First-principles data

At the r²SCAN level, monoclinic Tb2CoGe2 (terbium cobalt germanide) in C2/m shows an elastic constant (C44) of 67.6 GPa, an elastic constant (C55) of 50.9 GPa, an elastic constant (C66) of 59.5 GPa, an elastic constant (C15) of -10.9 GPa, an elastic constant (C25) of 9.9 GPa and an elastic constant (C35) of 5.6 GPa. At the r²SCAN level, cryolite (AlNa3F6) shows an elastic constant (C46) of -3.5 GPa. At the r²SCAN level, Pd8Bi2P in Immm shows an elastic constant (C44) of 20.0 GPa, an elastic constant (C55) of 36.9 GPa and an elastic constant (C66) of 16.7 GPa. According to r2SCAN+rVV10, AlAsSe4 in C2/c has an elastic constant (C11) of 23.2 GPa, an elastic constant (C12) of 4.8 GPa, an elastic constant (C13) of 4.2 GPa, an elastic constant (C22) of 79.7 GPa, an elastic constant (C23) of 1.8 GPa and an elastic constant (C33) of 20.0 GPa. According to r²SCAN, rhombohedral Ti2GaN (titanium gallium nitride) in R-3m has an elastic constant (C11) of 326 GPa, an elastic constant (C12) of 78.1 GPa, an elastic constant (C13) of 101 GPa, an elastic constant (C33) of 300 GPa, an elastic constant (C44) of 101 GPa and an elastic constant (C14) of 35.0 GPa. According to r²SCAN, orthorhombic intermetallic CaZn2GaAl in Imm2 has an elastic constant (C44) of 44.7 GPa, an elastic constant (C55) of 44.6 GPa and an elastic constant (C66) of 38.6 GPa. According to r²SCAN, La3Pt2Ag2Ge4 in Immm has an elastic constant (C44) of 33.4 GPa, an elastic constant (C55) of 41.1 GPa and an elastic constant (C66) of 39.4 GPa. At the r²SCAN level, orthorhombic intermetallic SrIrIn2 in Cmcm shows an elastic constant (C11) of 98.8 GPa, an elastic constant (C12) of 38.3 GPa, an elastic constant (C13) of 80.6 GPa, an elastic constant (C22) of 71.0 GPa, an elastic constant (C23) of 33.4 GPa and an elastic constant (C33) of 103 GPa.